{"compound": "cubic perovskite NiCaH3", "method": "r2SCAN meta-GGA", "scattering efficiency S of the strongest band at Raman shifts above 50 cm⁻¹ [10⁻⁹ per cm and steradian]": 0.0, "total Raman efficiency S_tot for shifts above 50 cm⁻¹ without LO lines [10⁻⁹ per cm and steradian]": 0.0, "ω_max(Γ) without LO-TO splitting [cm⁻¹]": 1179}